Calculated properties

According to DFT-r2SCAN, substitutional In on the Ge site (In_{Ge}) (site 2 of 3) in trigonal IrGe₄ (P3₁21) (1 out of 24) has a D(E) averaged from about 0.4 eV below to about 0.4 eV above EF of 0.235 states/eV per atom.